Within LAK on r²SCAN geometries, a Ga atom (bonded to 4 O; 3.46 Å from the defect) at an O vacancy holding two H (charge 0; as two H on metals; the missing O was bonded to 1 In and 3 Zn; nearest metals Zn at 1.9 Å, In at 2.0 Å, Zn at 2.1 Å, Zn at 2.9 Å and Zn at 3.1 Å) in low-density a-InGaZnO4 (ρ = 4.75 g/cm³) (remark: such values missed their lab check; a learned potential made the glass; the sign means little, as η is near 1) is found to have a ⁷¹Ga quadrupole coupling C_Q (eQV_zz/h) of 32.4 MHz.